Relaxed structures from a DFT study of these cases, among others:
- the reaction 1/2 F2(g) → F(surface) on initially bare Rh(111), after adsorbing 1.3 F per nm²
- the reaction F(g) → F(surface) on initially bare Rh(111), after adsorbing 1.3 F per nm²
- the reaction HF(g) → F(surface) + 1/2 H2(g) on initially bare Rh(111), after adsorbing 1.3 F per nm²
- the removal of one surface atom as Rh(g) on initially bare Rh(111), after adsorbing 1.3 F per nm²
- the removal of one surface atom as Rh(g) on bare Rh(111)
- the reaction 1/2 F2(g) → F(surface) on initially bare Rh(111), after adsorbing 4.0 F per nm²
- the reaction F(g) → F(surface) on initially bare Rh(111), after adsorbing 4.0 F per nm²
- the reaction HF(g) → F(surface) + 1/2 H2(g) on initially bare Rh(111), after adsorbing 4.0 F per nm²

They can include metastable forms and reference structures, such as a clean host or a free molecule. Learned potentials proposed many of the starting structures, and made any amorphous part.

The surface at one coverage (FRh60, net moment 6.6 μB), relaxed in r2SCAN+rVV10 with the first 24 atoms held:
61
Lattice="9.2788 0 0 -4.6394 8.0357 0 0 0 28" pbc="T T F"
Rh 3.093 0 2
Rh 7.732 0 2
Rh 0.773 1.339 2
Rh 5.413 1.339 2
Rh -1.546 2.679 2
Rh 3.093 2.679 2
Rh 0.773 4.018 2
Rh 5.413 4.018 2
Rh -1.546 5.357 2
Rh 3.093 5.357 2
Rh -3.866 6.696 2
Rh 0.773 6.696 2
Rh 1.546 0 4.187
Rh 6.186 0 4.187
Rh -0.773 1.339 4.187
Rh 3.866 1.339 4.187
Rh 1.546 2.679 4.187
Rh 6.186 2.679 4.187
Rh -0.773 4.018 4.187
Rh 3.866 4.018 4.187
Rh -3.093 5.357 4.187
Rh 1.546 5.357 4.187
Rh -0.773 6.696 4.187
Rh 3.866 6.696 4.187
Rh 4.645 -0.001 6.368
Rh 2.32 1.339 6.359
Rh 6.965 1.339 6.362
Rh -0.003 2.683 6.368
Rh 4.645 2.678 6.368
Rh -2.32 4.017 6.368
Rh 2.317 4.022 6.368
Rh -0.003 5.362 6.362
Rh 4.636 5.351 6.361
Rh -2.322 6.691 6.368
Rh 2.32 6.696 6.368
Rh 4.637 8.03 6.368
Rh 3.093 -0.001 8.53
Rh 7.728 0.002 8.541
Rh 0.774 1.339 8.53
Rh 3.093 2.677 8.53
Rh 7.728 2.675 8.541
Rh 5.412 4.023 8.541
Rh -1.541 5.354 8.541
Rh 3.098 5.359 8.541
Rh 0.773 6.69 8.541
Rh 5.39 1.339 8.588
Rh 0.785 3.997 8.588
Rh -3.854 6.716 8.588
Rh 3.906 1.339 10.708
Rh 8.478 1.34 10.683
Rh 1.528 2.712 10.707
Rh 6.19 2.692 10.699
Rh -0.785 4.015 10.699
Rh 3.88 4.042 10.683
Rh -3.083 5.349 10.699
Rh 1.557 5.367 10.699
Rh -0.758 6.672 10.683
Rh 3.854 6.7 10.699
Rh -3.112 8.002 10.708
Rh 1.55 8.023 10.699
F 2.318 1.338 12.264

The surface at one coverage (F3Rh60, net moment 4.6 μB), relaxed in r2SCAN+rVV10 with the first 24 atoms held:
63
Lattice="9.2788 0 0 -4.6394 8.0357 0 0 0 28" pbc="T T F"
Rh 3.093 0 2
Rh 7.732 0 2
Rh 0.773 1.339 2
Rh 5.413 1.339 2
Rh -1.546 2.679 2
Rh 3.093 2.679 2
Rh 0.773 4.018 2
Rh 5.413 4.018 2
Rh -1.546 5.357 2
Rh 3.093 5.357 2
Rh -3.866 6.696 2
Rh 0.773 6.696 2
Rh 1.546 0 4.187
Rh 6.186 0 4.187
Rh -0.773 1.339 4.187
Rh 3.866 1.339 4.187
Rh 1.546 2.679 4.187
Rh 6.186 2.679 4.187
Rh -0.773 4.018 4.187
Rh 3.866 4.018 4.187
Rh -3.093 5.357 4.187
Rh 1.546 5.357 4.187
Rh -0.773 6.696 4.187
Rh 3.866 6.696 4.187
Rh -0.001 0.001 6.365
Rh 2.32 1.339 6.364
Rh 6.96 1.339 6.365
Rh -0.001 2.677 6.365
Rh 4.639 2.679 6.365
Rh -2.32 4.018 6.364
Rh 2.321 4.018 6.365
Rh -0.001 5.358 6.365
Rh 4.638 5.356 6.365
Rh -2.319 6.696 6.365
Rh 2.32 6.696 6.364
Rh -0.001 8.034 6.365
Rh 7.732 0 8.526
Rh 0.772 1.339 8.527
Rh -1.547 2.677 8.527
Rh 3.093 2.679 8.526
Rh 5.412 4.017 8.527
Rh -1.546 5.357 8.526
Rh 3.093 5.356 8.527
Rh 0.772 6.696 8.527
Rh -1.547 8.034 8.527
Rh 5.412 1.339 8.659
Rh 0.773 4.017 8.659
Rh -3.867 6.696 8.659
Rh 6.177 0.015 10.718
Rh -0.773 1.339 10.662
Rh 3.884 1.339 10.718
Rh 1.537 2.694 10.718
Rh 6.177 2.663 10.718
Rh -0.755 4.018 10.718
Rh 3.866 4.018 10.662
Rh 1.538 5.342 10.718
Rh -3.102 5.373 10.718
Rh -0.773 6.697 10.662
Rh 3.884 6.696 10.718
Rh -3.102 8.02 10.718
F 2.319 1.338 12.282
F 6.958 4.017 12.282
F 2.319 6.695 12.282

The surface at one coverage (F4Rh60, net moment 4.4 μB), relaxed in r2SCAN+rVV10 with the first 24 atoms held:
64
Lattice="9.2788 0 0 -4.6394 8.0357 0 0 0 28" pbc="T T F"
Rh 3.093 0 2
Rh 7.732 0 2
Rh 0.773 1.339 2
Rh 5.413 1.339 2
Rh -1.546 2.679 2
Rh 3.093 2.679 2
Rh 0.773 4.018 2
Rh 5.413 4.018 2
Rh -1.546 5.357 2
Rh 3.093 5.357 2
Rh -3.866 6.696 2
Rh 0.773 6.696 2
Rh 1.546 0 4.187
Rh 6.186 0 4.187
Rh -0.773 1.339 4.187
Rh 3.866 1.339 4.187
Rh 1.546 2.679 4.187
Rh 6.186 2.679 4.187
Rh -0.773 4.018 4.187
Rh 3.866 4.018 4.187
Rh -3.093 5.357 4.187
Rh 1.546 5.357 4.187
Rh -0.773 6.696 4.187
Rh 3.866 6.696 4.187
Rh 0.009 5.357 6.349
Rh 0 0.002 6.366
Rh 2.318 1.336 6.364
Rh 6.957 1.343 6.363
Rh 0.004 2.679 6.359
Rh 4.64 2.675 6.366
Rh -2.316 4.022 6.365
Rh 2.323 4.017 6.374
Rh 4.647 5.357 6.353
Rh -2.317 6.692 6.365
Rh 2.323 6.697 6.374
Rh 0.005 8.035 6.359
Rh 0.773 1.344 8.517
Rh 5.413 1.333 8.518
Rh 0.75 4.016 8.518
Rh 5.414 4.012 8.522
Rh -3.865 6.701 8.521
Rh 0.751 6.696 8.518
Rh 3.098 2.685 8.563
Rh -1.584 5.356 8.57
Rh 3.067 5.355 8.593
Rh 3.098 8.027 8.566
Rh 3.085 0.005 8.653
Rh 7.724 2.672 8.653
Rh 1.558 0.04 10.728
Rh 3.883 1.32 10.732
Rh -0.756 1.358 10.733
Rh 6.198 2.64 10.726
Rh 1.543 2.691 10.66
Rh -0.794 3.997 10.713
Rh 3.828 4.009 10.676
Rh -3.084 5.358 10.687
Rh 1.541 5.357 10.69
Rh -0.793 6.718 10.713
Rh 3.83 6.705 10.677
Rh 1.543 8.023 10.662
F 4.859 2.299 12.344
F 0.006 5.357 12.27
F 4.746 5.373 12.252
F 0.237 0.41 12.35

The surface at one coverage (F6Rh60, net moment 3.7 μB), relaxed in r2SCAN+rVV10 with the first 24 atoms held:
66
Lattice="9.2788 0 0 -4.6394 8.0357 0 0 0 28" pbc="T T F"
Rh 3.093 0 2
Rh 7.732 0 2
Rh 0.773 1.339 2
Rh 5.413 1.339 2
Rh -1.546 2.679 2
Rh 3.093 2.679 2
Rh 0.773 4.018 2
Rh 5.413 4.018 2
Rh -1.546 5.357 2
Rh 3.093 5.357 2
Rh -3.866 6.696 2
Rh 0.773 6.696 2
Rh 1.546 0 4.187
Rh 6.186 0 4.187
Rh -0.773 1.339 4.187
Rh 3.866 1.339 4.187
Rh 1.546 2.679 4.187
Rh 6.186 2.679 4.187
Rh -0.773 4.018 4.187
Rh 3.866 4.018 4.187
Rh -3.093 5.357 4.187
Rh 1.546 5.357 4.187
Rh -0.773 6.696 4.187
Rh 3.866 6.696 4.187
Rh 6.955 1.333 6.347
Rh 2.316 4.024 6.347
Rh 4.639 0.001 6.362
Rh 2.32 1.344 6.365
Rh -0.005 2.677 6.364
Rh 4.635 2.68 6.364
Rh 6.96 4.013 6.365
Rh -0.001 5.355 6.362
Rh 4.642 5.362 6.36
Rh -2.32 6.696 6.351
Rh 2.327 6.696 6.376
Rh -4.636 8.031 6.36
Rh 5.423 1.359 8.512
Rh 0.784 3.997 8.513
Rh -1.562 5.36 8.527
Rh 0.768 6.696 8.549
Rh 5.377 6.696 8.542
Rh -1.561 8.031 8.527
Rh 7.718 0.006 8.58
Rh 0.767 1.332 8.641
Rh -1.533 2.706 8.556
Rh 3.106 2.651 8.556
Rh 5.407 4.024 8.641
Rh 3.078 5.35 8.58
Rh -0.787 6.696 10.621
Rh 3.886 1.343 10.678
Rh -0.766 1.372 10.732
Rh 1.584 2.638 10.719
Rh 6.224 2.72 10.718
Rh -0.753 4.014 10.679
Rh 3.875 3.985 10.732
Rh 1.543 5.358 10.67
Rh 6.149 5.358 10.715
Rh 3.84 6.696 10.713
Rh -3.129 8.034 10.714
Rh 1.544 8.034 10.67
F 4.743 0.307 12.271
F 7.248 1.836 12.341
F 2.61 3.52 12.341
F 0.104 5.049 12.271
F -2.587 6.696 12.272
F 3.683 6.699 12.613

The surface at one coverage (F6Rh60, net moment 3.7 μB), relaxed in r2SCAN+rVV10 with the first 24 atoms held:
66
Lattice="9.2788 0 0 -4.6394 8.0357 0 0 0 28" pbc="T T F"
Rh 3.093 0 2
Rh 7.732 0 2
Rh 0.773 1.339 2
Rh 5.413 1.339 2
Rh -1.546 2.679 2
Rh 3.093 2.679 2
Rh 0.773 4.018 2
Rh 5.413 4.018 2
Rh -1.546 5.357 2
Rh 3.093 5.357 2
Rh -3.866 6.696 2
Rh 0.773 6.696 2
Rh 1.546 0 4.187
Rh 6.186 0 4.187
Rh -0.773 1.339 4.187
Rh 3.866 1.339 4.187
Rh 1.546 2.679 4.187
Rh 6.186 2.679 4.187
Rh -0.773 4.018 4.187
Rh 3.866 4.018 4.187
Rh -3.093 5.357 4.187
Rh 1.546 5.357 4.187
Rh -0.773 6.696 4.187
Rh 3.866 6.696 4.187
Rh 0 0.002 6.35
Rh 4.638 0 6.34
Rh -2.316 4.012 6.346
Rh 2.321 1.332 6.361
Rh 6.963 1.333 6.363
Rh -0.004 2.678 6.356
Rh 4.646 2.675 6.374
Rh 2.313 4.01 6.352
Rh -0.006 5.366 6.373
Rh 4.638 5.355 6.367
Rh -2.324 6.701 6.375
Rh 2.314 6.692 6.364
Rh 0.768 1.331 8.524
Rh 3.085 2.684 8.526
Rh 7.714 2.681 8.516
Rh 0.781 4.013 8.541
Rh 5.391 4.03 8.546
Rh 3.115 5.399 8.539
Rh 0.791 6.689 8.547
Rh 7.719 0.035 8.6
Rh 5.396 1.356 8.6
Rh -1.52 5.356 8.605
Rh -3.83 6.707 8.588
Rh -1.558 8.025 8.562
Rh 1.546 2.681 10.624
Rh 3.876 1.375 10.664
Rh 8.444 1.37 10.684
Rh 6.129 2.696 10.714
Rh -0.75 4.025 10.673
Rh 3.859 4.053 10.682
Rh 6.196 5.333 10.707
Rh 1.589 5.376 10.686
Rh -0.723 6.66 10.718
Rh 3.874 6.716 10.685
Rh 1.541 8.034 10.724
Rh -3.07 7.967 10.767
F 2.469 1.265 12.241
F -0.299 2.676 12.267
F 6.336 4.025 12.348
F 2.588 4.475 12.32
F 4.797 7.439 12.361
F 0.311 7.518 12.351

The surface at one coverage (F9Rh60, net moment 3.6 μB), relaxed in r2SCAN+rVV10 with the first 24 atoms held:
69
Lattice="9.2788 0 0 -4.6394 8.0357 0 0 0 28" pbc="T T F"
Rh 3.093 0 2
Rh 7.732 0 2
Rh 0.773 1.339 2
Rh 5.413 1.339 2
Rh -1.546 2.679 2
Rh 3.093 2.679 2
Rh 0.773 4.018 2
Rh 5.413 4.018 2
Rh -1.546 5.357 2
Rh 3.093 5.357 2
Rh -3.866 6.696 2
Rh 0.773 6.696 2
Rh 1.546 0 4.187
Rh 6.186 0 4.187
Rh -0.773 1.339 4.187
Rh 3.866 1.339 4.187
Rh 1.546 2.679 4.187
Rh 6.186 2.679 4.187
Rh -0.773 4.018 4.187
Rh 3.866 4.018 4.187
Rh -3.093 5.357 4.187
Rh 1.546 5.357 4.187
Rh -0.773 6.696 4.187
Rh 3.866 6.696 4.187
Rh 6.966 1.331 6.349
Rh 0.016 2.669 6.343
Rh 2.318 4.015 6.345
Rh 2.314 6.709 6.344
Rh 0.016 0.003 6.351
Rh 4.639 0.01 6.367
Rh 2.327 1.341 6.388
Rh 4.633 2.674 6.351
Rh 6.953 4.007 6.356
Rh -0.008 5.367 6.352
Rh 4.623 5.351 6.366
Rh -2.326 6.702 6.36
Rh 7.712 2.663 8.522
Rh 0.813 4.029 8.534
Rh 5.406 4.011 8.498
Rh -1.556 5.396 8.524
Rh 0.761 6.702 8.506
Rh 7.729 0.006 8.566
Rh 0.778 1.343 8.575
Rh 5.379 1.317 8.578
Rh 3.085 2.644 8.6
Rh 3.114 5.367 8.578
Rh 5.409 6.689 8.602
Rh 3.086 0.007 8.669
Rh -0.774 4.027 10.539
Rh 6.158 2.682 10.625
Rh 1.548 5.328 10.643
Rh 6.196 0.067 10.662
Rh 8.438 1.388 10.7
Rh 3.876 3.998 10.658
Rh 6.197 5.321 10.721
Rh 3.91 6.668 10.724
Rh -3.109 7.961 10.735
Rh 1.538 2.789 10.788
Rh -0.802 6.666 10.786
F 4.591 0.206 11.844
F 2.388 1.337 11.888
F 4.71 2.857 12.103
F 2.238 6.616 12.191
F 4.968 7.457 12.371
F 8.053 2.011 12.728
F 6.528 4.687 12.723
F 1.018 3.426 12.798
F -0.477 5.902 12.794
Rh -0.879 3.986 12.881

The surface at one coverage (F9Rh60, net moment 4 μB), relaxed in r2SCAN+rVV10 with the first 24 atoms held:
69
Lattice="9.2788 0 0 -4.6394 8.0357 0 0 0 28" pbc="T T F"
Rh 3.093 0 2
Rh 7.732 0 2
Rh 0.773 1.339 2
Rh 5.413 1.339 2
Rh -1.546 2.679 2
Rh 3.093 2.679 2
Rh 0.773 4.018 2
Rh 5.413 4.018 2
Rh -1.546 5.357 2
Rh 3.093 5.357 2
Rh -3.866 6.696 2
Rh 0.773 6.696 2
Rh 1.546 0 4.187
Rh 6.186 0 4.187
Rh -0.773 1.339 4.187
Rh 3.866 1.339 4.187
Rh 1.546 2.679 4.187
Rh 6.186 2.679 4.187
Rh -0.773 4.018 4.187
Rh 3.866 4.018 4.187
Rh -3.093 5.357 4.187
Rh 1.546 5.357 4.187
Rh -0.773 6.696 4.187
Rh 3.866 6.696 4.187
Rh 6.954 1.354 6.349
Rh -0.012 2.686 6.348
Rh -0.001 5.355 6.348
Rh 2.335 6.698 6.343
Rh 9.273 0.003 6.352
Rh 2.322 1.329 6.355
Rh 4.647 2.675 6.359
Rh -2.319 4.025 6.386
Rh 2.334 4.013 6.353
Rh 4.649 5.361 6.366
Rh -2.321 6.689 6.356
Rh -0.002 8.017 6.362
Rh 3.126 2.682 8.521
Rh 0.761 4.054 8.538
Rh 3.101 5.347 8.502
Rh -1.558 8.03 8.506
Rh 7.743 0 8.55
Rh 0.752 1.314 8.556
Rh 5.416 1.33 8.609
Rh -1.542 2.675 8.558
Rh 5.414 4.015 8.646
Rh -1.575 5.326 8.611
Rh 0.76 6.711 8.561
Rh 5.408 6.654 8.582
Rh 1.575 2.693 10.55
Rh 1.519 5.345 10.643
Rh -3.074 8.014 10.638
Rh -0.69 1.31 10.749
Rh 3.865 1.332 10.727
Rh 6.125 2.692 10.696
Rh -0.793 6.701 10.66
Rh 3.908 6.736 10.66
Rh 1.483 8.002 10.679
Rh 3.862 3.979 10.787
Rh -0.67 4.053 10.803
F 4.878 5.428 11.812
F -2.339 4.076 11.922
F -2.177 6.859 12.118
F 6.923 1.349 12.192
F 2.272 6.595 12.202
F 3.263 1.334 12.741
F 0.308 1.126 12.759
F 0.161 3.823 12.814
F 3.058 3.941 12.793
Rh 1.679 2.549 12.891

The surface at one coverage (F12Rh60, net moment 3.4 μB), relaxed in r2SCAN+rVV10 with the first 24 atoms held:
72
Lattice="9.2788 0 0 -4.6394 8.0357 0 0 0 28" pbc="T T F"
Rh 3.093 0 2
Rh 7.732 0 2
Rh 0.773 1.339 2
Rh 5.413 1.339 2
Rh -1.546 2.679 2
Rh 3.093 2.679 2
Rh 0.773 4.018 2
Rh 5.413 4.018 2
Rh -1.546 5.357 2
Rh 3.093 5.357 2
Rh -3.866 6.696 2
Rh 0.773 6.696 2
Rh 1.546 0 4.187
Rh 6.186 0 4.187
Rh -0.773 1.339 4.187
Rh 3.866 1.339 4.187
Rh 1.546 2.679 4.187
Rh 6.186 2.679 4.187
Rh -0.773 4.018 4.187
Rh 3.866 4.018 4.187
Rh -3.093 5.357 4.187
Rh 1.546 5.357 4.187
Rh -0.773 6.696 4.187
Rh 3.866 6.696 4.187
Rh 2.316 1.339 6.343
Rh 6.965 1.347 6.348
Rh 4.632 5.35 6.34
Rh -0.007 5.364 6.348
Rh 0.011 0.003 6.373
Rh 4.637 0.009 6.356
Rh 0.003 2.686 6.351
Rh 4.63 2.666 6.373
Rh 2.314 4.017 6.354
Rh 6.944 4.013 6.356
Rh -2.324 6.694 6.352
Rh 2.325 6.705 6.358
Rh 3.096 0.014 8.506
Rh 3.121 5.337 8.532
Rh -1.559 5.358 8.523
Rh -3.838 6.711 8.549
Rh 0.795 6.702 8.512
Rh 0.776 1.315 8.588
Rh 5.406 1.326 8.575
Rh -1.534 2.674 8.563
Rh 3.108 2.658 8.594
Rh 0.778 3.99 8.555
Rh 5.436 3.985 8.582
Rh 3.134 8.008 8.588
Rh 1.544 5.328 10.626
Rh -0.703 6.675 10.642
Rh -0.795 1.444 10.671
Rh 1.546 2.647 10.68
Rh 6.225 2.627 10.715
Rh 3.827 4.002 10.681
Rh -0.768 4.096 10.73
Rh -3.039 5.412 10.657
Rh 3.875 6.599 10.672
Rh 1.551 7.996 10.676
F 2.72 0.331 11.041
F 4.506 2.469 11.819
F 9.202 0.089 12.09
F 7.376 2.114 12.337
F 3.997 5.31 12.289
F -2.906 6.155 12.607
F 1.732 2.063 12.68
F 1.547 5.138 12.657
F 1.311 7.952 12.727
Rh 1.755 0.069 12.819
F -0.886 4.634 12.782
Rh 0.097 6.403 12.981
F -1.122 7.852 13.609
F -3.702 7.975 14.489

The surface at one coverage (F18Rh60, net moment 7.7 μB), relaxed in r2SCAN+rVV10 with the first 24 atoms held:
78
Lattice="9.2788 0 0 -4.6394 8.0357 0 0 0 28" pbc="T T F"
Rh 3.093 0 2
Rh 7.732 0 2
Rh 0.773 1.339 2
Rh 5.413 1.339 2
Rh -1.546 2.679 2
Rh 3.093 2.679 2
Rh 0.773 4.018 2
Rh 5.413 4.018 2
Rh -1.546 5.357 2
Rh 3.093 5.357 2
Rh -3.866 6.696 2
Rh 0.773 6.696 2
Rh 1.546 0 4.187
Rh 6.186 0 4.187
Rh -0.773 1.339 4.187
Rh 3.866 1.339 4.187
Rh 1.546 2.679 4.187
Rh 6.186 2.679 4.187
Rh -0.773 4.018 4.187
Rh 3.866 4.018 4.187
Rh -3.093 5.357 4.187
Rh 1.546 5.357 4.187
Rh -0.773 6.696 4.187
Rh 3.866 6.696 4.187
Rh 6.958 1.333 6.34
Rh -0.002 2.683 6.348
Rh 6.951 4.01 6.343
Rh 4.64 5.343 6.332
Rh 0.002 5.375 6.329
Rh 2.323 6.696 6.343
Rh -4.625 8.033 6.342
Rh 4.62 0.005 6.402
Rh 2.323 1.324 6.378
Rh 4.63 2.668 6.379
Rh 2.312 4.014 6.357
Rh -2.318 6.682 6.355
Rh 0.778 1.312 8.535
Rh 0.795 3.994 8.521
Rh -1.55 5.349 8.513
Rh 5.395 6.68 8.501
Rh 3.086 8.01 8.52
Rh 5.38 1.352 8.572
Rh 3.098 2.663 8.568
Rh 7.725 2.675 8.577
Rh 5.357 4.004 8.591
Rh 3.099 5.333 8.592
Rh 0.745 6.689 8.559
Rh -1.58 7.994 8.619
Rh 6.206 0.01 10.597
Rh -0.758 1.355 10.627
Rh 1.56 2.633 10.63
Rh 6.242 2.839 10.649
Rh -0.734 4.042 10.632
Rh 1.534 5.334 10.618
Rh -2.996 5.481 10.593
Rh 3.87 6.697 10.616
F -2.007 7.443 10.601
F 0.061 5.202 12.096
F 9.009 0.03 12.302
F 2.312 1.773 12.276
F 3.174 5.426 12.261
F 4.712 2.889 12.361
F 5.737 0.062 12.55
F 7.334 2.398 12.591
F 5.899 5.46 12.64
Rh 4.394 4.532 13.521
Rh 5.81 1.711 13.624
F 0.332 1.993 14.204
F -2.97 7.852 14.238
Rh 2.314 1.692 14.311
F 2.817 3.619 14.343
Rh 8.997 0.095 14.379
F 4.186 1.065 14.539
F 5.685 3.45 14.636
F 4.008 6.141 14.634
F 7.038 0.586 14.701
F 9.121 0.181 16.22
F 2.278 1.677 16.156
